Calculated properties

r2SCAN+rVV10 run on rhombohedral Nb2Mn3Ge in R-3m finished: calculated band gap = 0.00 eV
DFT-PBEsol run on trigonal BaVSbO6 in P312 (remark: without LO-TO splitting) finished: highest zone-center phonon frequency = 678 cm-1
LAK run on cubic ScRu3C in Pm-3m finished: formation energy = -0.35 eV/atom
DFT-r2SCAN run on monoclinic Zn2Hg2SeS2Te in Pm finished: volume = 25.6 Å³/atom
PET-OMat-S (machine-learned potential) run on In4AlP5 in Imm2 finished: bulk modulus = 63 GPa
DFT-r2SCAN run on Na6OSI2 in Fm-3m finished: volume = 24.3 Å³/atom
SevenNet-l3i5 (machine-learned potential) run on monoclinic YSc2AlN4 in Pm finished: bulk modulus = 134 GPa
MACE-MPA-0 (machine-learned potential) run on monoclinic ordered PbGe3.5Si0.5 in Cm finished: shear modulus (Hill average) = 23.01 GPa, Young's modulus (Hill average) = 60.04 GPa, highest zone-centre vibration of the computed cell = 310.4 cm⁻¹, Poisson's ratio (Hill average) = 0.305, longitudinal speed of sound in a polycrystal = 3.681 km/s, transverse speed of sound in a polycrystal = 1.951 km/s